With r²SCAN+rVV10//rev-vdW-DF2, we obtain for the loss of one H atom from adsorbed NH₃ to the Mo(110) surface, leaving NH₂* and H*, at a fluorine precoverage of 7.1 atoms per nm² (A = 1.12 nm²) (remark: the same calculation in rev-vdW-DF2 missed its lab check on clean surfaces' barriers; the barrier may be too high, as the path starts above the reactants' lowest state; the layer rearranges into a higher form than its reference, and a lower one may exist; any barrier to entering the layer is left out) a transition-state energy referenced to the vapor-phase reactant of -0.27 eV.
Calculations on the reaction O2* → 2 O* on Ru(0001) precovered with 1.3 chd per nm² (1.59 nm² cell, chd: 1,3-cyclohexadiene) with RPBE//rev-vdW-DF2 (remark: the search may have missed a lower arrangement of the layer; any barrier to entering the layer is left out; the saddle is mainly another motion than the bond's breaking) yield a transition-state energy referenced to the vapor-phase reactant of -1.49 eV.